DFT results

* Sc3Cu3SiGe2 [P-62m], (10-10) surface, 22.2 Å film: PET-OMAD-S (machine-learned potential) surface energy σ 1.78 J/m²
* MgSe₂TeZn₂(1 0 0) [No. 44], thickness t = 8.3 Å: HISS (remark: doubtful: it includes the strain energy of another functional's geometry) surface energy σ 0.34 J/m²
* HgTe₅Zn₄(1 0 0) [No. 44], thickness t = 4.3 Å: LDA (remark: doubtful: it includes the strain energy of another functional's geometry) surface energy σ 0.41 J/m²
* Ag₆Cu(11-20) [No. 148], thickness t = 3.7 Å: LDA (remark: doubtful: it includes the strain energy of another functional's geometry) surface energy σ 1.60 J/m²
* GaIn₄Se₂Te₃(11-20) [No. 166], thickness t = 4.2 Å: PET-OMat-S (machine-learned potential) surface energy σ 0.09 J/m²
* IrLa₃Mg₃Pd₂(10-10) [No. 189], thickness t = 19.4 Å: vdW-DF-C09 (remark: doubtful: it includes the strain energy of another functional's geometry) surface energy σ 1.33 J/m²
* Ti6Ta2Mo [P-3], (11-20) surface, 3.9 Å film: r2SCAN surface energy σ 2.14 J/m²
* Ag2GeS3 [Cc], (010) surface, 6.0 Å film: HSEsol (remark: doubtful: it includes the strain energy of another functional's geometry) surface energy σ 0.42 J/m²
* HfTi2C [Cmmm], (100) surface, 11.4 Å film: BLYP (remark: doubtful: it includes the strain energy of another functional's geometry) surface energy σ 1.58 J/m²
* CrIrNi(0 1 0) [No. 11], thickness t = 4.2 Å: vdW-DF-cx (remark: doubtful: it includes the strain energy of another functional's geometry) surface energy σ 3.08 J/m²
* Ag₅La₄Sr(1 1 0) [No. 123], thickness t = 5.3 Å: HSE06 (remark: doubtful: it includes the strain energy of another functional's geometry) surface energy σ 0.73 J/m²
* Hf₂NiTi(1 1 0) [No. 123], thickness t = 8.8 Å: PET-OMat-S (machine-learned potential) surface energy σ 1.43 J/m²
* Cs2CaClI3 [Immm], (010) surface, 15.1 Å film: vdW-DF-C09 (remark: doubtful: it includes the strain energy of another functional's geometry) surface energy σ 0.25 J/m²
* Au₄Zn(0001) [No. 166], thickness t = 11.4 Å: vdW-DF2 (remark: doubtful: it includes the strain energy of another functional's geometry) surface energy σ 0.28 J/m²
* Ge₃Si₃Ta₂W(0 0 1) [No. 5], thickness t = 19.8 Å: r2SCAN+D3(BJ) surface energy σ 2.36 J/m²
* AlB2-type zirconium diboride(10-11) [No. 191], thickness t = 12.9 Å: MS-B86bl (remark: doubtful: it includes the strain energy of another functional's geometry) surface energy σ 2.85 J/m²
* HfNiSi₂(1 0 0) [No. 129], thickness t = 3.7 Å: HSE06 (remark: doubtful: it includes the strain energy of another functional's geometry) surface energy σ 1.93 J/m²
* ZrPd2Au [I4/mmm], (100) surface, 8.1 Å film: r2SCAN+SOC (remark: doubtful: it includes the strain energy of another functional's geometry) surface energy σ 1.96 J/m²
* Ti3Cu4Si2 [P-62m], (10-10) surface, 10.5 Å film: PET-MAD-S 1.6 (machine-learned potential) surface energy σ 2.40 J/m²
* Au₅Pt₄(1 1 0) [No. 139], thickness t = 6.0 Å: r2SCAN surface energy σ 1.77 J/m²
* Hf₃Mg₅(1 1 0) [No. 123], thickness t = 11.0 Å: WC (remark: doubtful: it includes the strain energy of another functional's geometry) surface energy σ 1.34 J/m²
* CsGaSe₂(1 0 0) [No. 15], thickness t = 10.5 Å: PET-MAD-S 1.6 (machine-learned potential) surface energy σ 0.23 J/m²
* Br₂Sr₂Te(11-20) [No. 164], thickness t = 9.5 Å: WC (remark: doubtful: it includes the strain energy of another functional's geometry) surface energy σ 0.43 J/m²
* Cu₃In(0001) [No. 194], thickness t = 8.6 Å: PBEsol+D3(BJ) (remark: doubtful: it includes the strain energy of another functional's geometry) surface energy σ 2.02 J/m²